First-principles data

Si-XII by HSE06 → calculated minimum direct energy gap 1.513 eV [experimental value: Si (phase not stated): smallest direct gap 3.4 eV (4.2 K, at the Γ point)]
ordered Si1.5Ge0.5C(100) surface (I-4m2, tetragonal), d_slab = 6.5 Å by PBE → N(E) within ~0.2 eV of E_F 0.201 states/eV per atom
CoAg (R-3m), (11-20) surface, 6.8 Å film by PBE → N(E) within ~0.2 eV of E_F 1.077 states/eV per atom, spin polarization ratio near the Fermi energy -68.99 %, highest spin moment of any atom 1.873 μB
hcp Ru (P63/mmc), (10-10) surface, 14.0 Å film by PET-OMAD-S (machine-learned potential) → surface energy per unit area 3.19 J/m2
MgFeB4 (P6/mmm, hexagonal) by PBE → N(E) within ~0.4 eV of E_F 0.448 states/eV per atom, spin polarization ratio near the Fermi energy -19.00 %, highest spin moment of any atom 2.093 μB
zinc-blende Si0.5Ge0.5, neutral fluorine interstitial (F_i), simulation box of 32 atoms by WC (remark: doubtful) → total magnetic moment per cell 0.003 μB, highest spin moment of any atom 0.001 μB
ordered GaSb0.5As0.5 (P-4m2, tetragonal), neutral antimony-on-arsenic antisite defect (SbAs) (site 1 of 2), 24-atom host supercell, chemical potentials taken from the elemental phases by PET-OMat-S (machine-learned potential) → defect formation energy 0.37 eV
NiTi2 (Fm-3m, cubic) by PBEsol → N(E) within ~0.2 eV of E_F 1.792 states/eV per atom
TiIrO4 (Cmmm, orthorhombic), neutral hydrogen interstitial (H_i), 24-atom host supercell, chemical potentials taken from the elemental phases by SCAN (remark: doubtful: it includes the strain energy of another functional's geometry) → defect formation energy -0.42 eV
Al6PAs5 (Pm, monoclinic), magnesium dopant on an aluminum site (MgAl) (site 5 of 6), substituted fraction x = 1/12 by PBE+D3(BJ) (remark: doubtful: it includes the strain energy of another functional's geometry) → substitutional energy 0.89 eV
PtZnGa8, (010) film, about 12 Å thick (on the ordered crystal's own axes), with Al for the outermost Ga by PBE → work function 3.93 eV
Ge3SiC (Cm, monoclinic) by PBE (remark: doubtful: it includes the strain energy of another functional's geometry) → E_form 0.34 eV atom⁻¹
NbTiN2(11-20) surface (P3m1, trigonal), d_slab = 8.0 Å by PET-MAD-S 1.6 (machine-learned potential) → surface energy per unit area 1.64 J/m2
HgGa2Te4 (I-42m, tetragonal) by GW (G₀W₀@PBE) → calculated band gap 0.97 eV
wurtzite MgO(10-10) surface (P6_3mc, hexagonal), d_slab = 8.6 Å by PBEsol → ionization potential (IP) 5.50 eV [experimental value: MgO (Fm-3m): ionisation energy 6.7 eV (MIES)]
In2GaAl2P5 (Cm, monoclinic), antimony dopant on a phosphorus site (SbP) (site 3 of 5), substituted fraction x = 1/15 by LAK → calculated maximum gap around the Fermi energy 1.924 eV, calculated E_gap (HOMO-LUMO) 1.924 eV